{"formula": "gallium arsenide", "sg": "F4̄3m", "case": "Mn substituting for Ga at the Ga-core 60° perfect dislocation, Burgers vector 1/2⟨110⟩, line along ⟨110⟩, glide plane (111), core structure: glide set, with a 5/7 ring and a single period, one defect per 16.0 Å of line", "xc": "DFT (r2SCAN)", "remark": "this method missed its lab check in Si; includes the potential of a charged line, which depends on the cell", "defect–dislocation interaction energy at defect charge q = -1, with attraction counted as positive [eV]": 0.57}
{"formula": "In-Ga-Zn oxide (amorphous, 1:1:2 metal atomic ratio)", "case": "O atom (bonded to 1 Ga and 2 Zn; 3.77 Å from the defect) at an O vacancy holding one H (charge -1; as H on metal; the missing O was bonded to 1 In, 1 Ga and 2 Zn; nearest metals In at 1.7 Å, Zn at 2.1 Å, Zn at 2.2 Å, Ga at 2.6 Å and Ga at 3.5 Å)", "xc": "HSE06 on r²SCAN geometries", "remark": "such values missed their lab check; a learned potential made the glass; metals trap two of the electrons, and in HSE06 such forms are almost never as stable as charge +1", "C_Q(¹⁷O) [MHz]": 3.85}
{"formula": "the reaction Ni(CH2CHCH2)2* → Ni(CH2CHCH2)* + CH2CHCH2* on Ni-terminated δ-Ni2Si(100) (axes b < a < c) precovered with 4.8 I per nm²", "case": "1.05 nm² cell", "xc": "harmonic transition-state theory on r²SCAN+rVV10//rev-vdW-DF2", "remark": "the same calculation in rev-vdW-DF2 missed its lab check on clean surfaces' barriers; the layer rearranges into a higher form than its reference, and a lower one may exist; may be too fast, as any rise to the separated fragments isn't counted", "log10(sr) at 300 °C, with sr the reactive sticking coefficient without blocking by the layer": 0.0}
{"formula": "β-silicon nitride", "case": "bismuth-on-silicon substitution (Bi_{Si}), charge -2, spin 1/2, about Cs symmetry, nucleus: Bi with 4 N at 2.17 to 2.55 Å, part of the defect and with the most spin", "xc": "hybrid DFT (HSE06)", "remark": "the isotropic part lacks core polarization", "smallest-magnitude principal value of the ²⁰⁹Bi hyperfine tensor [MHz]": -188, "intermediate-magnitude principal value of the ²⁰⁹Bi hyperfine tensor [MHz]": -2207, "²⁰⁹Bi hyperfine coupling, principal component largest in absolute value [MHz]": -2260}
{"formula": "Os-Al compound OsAl", "sg": "Pm3̄m", "case": "phosphorus interstitial (Pᵢ), in 1 bar PH₃ + 1 bar H₂, provided no compound precipitates", "xc": "DFT (r2SCAN)", "remark": "not checked against measurements", "log10 of the equilibrium concentration of dissolved P in atoms per host atom at 100 °C": -48.9, "log10 of the equilibrium concentration of dissolved P in atoms per host atom at 400 °C": -26.9, "log10 of the equilibrium concentration of dissolved P in atoms per host atom at 800 °C": -16.6}
{"formula": "Ti₂CN", "sg": "I4₁/amd", "case": "vacancy-mediated gallium diffusion, alloy with ordered site occupancy, diffusing atom at a Ti lattice site, forming a pair with a missing Ti atom", "xc": "optB86b-vdW on r²SCAN geometries", "remark": "not checked against measurements; activation energies built on it missed their lab check", "barrier to long-range 3D migration [eV]": 4.10, "energy of the highest solute–vacancy exchange transition state above the lowest-energy solute–vacancy pair [eV]": 1.31}
{"formula": "Cl-covered m-HfO₂(1̄11) surface with 2.3 nm⁻² terminal and 6.9 nm⁻² bridging Cl", "case": "surface Hf atom (bonded to 4 O and 3 Cl, and to O of the adsorbate; 1.9 Å below the adsorbate-free surface's top heavy atom) beside intact adsorbed MeOH, coverage = 0.76/nm2", "xc": "HSE06 ΔSCF on r²SCAN+rVV10 geometries", "remark": "its lab check passed, but had no case like this; less sure for a transition metal in a compound", "Hf 4f7/2 binding energy shift relative to the substrate peak [eV]": 0.38}
{"formula": "2H-MoTe₂ (P63/mmc) with 12.5% of the Mo atoms replaced by Re (1.6×10²¹ cm⁻³)", "case": "bulk van der Waals crystal, ordered neutral dopants, lattice fixed at undoped-host r2SCAN+rVV10 values, mm2 (C2v) site, without spin-orbit coupling", "xc": "LAK on r²SCAN+rVV10 geometries", "remark": "not checked against measurements; another form is close in energy, and other methods may prefer it", "ΔEV on doping (host-core aligned) [eV]": -0.075, "spectral weight PKm(k) of the valence band edge state [%]": 95, "VBM weight on Re [%]": 6.7, "Ev(minority spin) − Ev(majority spin) [eV]": 0.102, "ΔE_CBM (doped minus undoped, host cores aligned) [eV]": -0.095, "CBM spectral weight [%]": 53}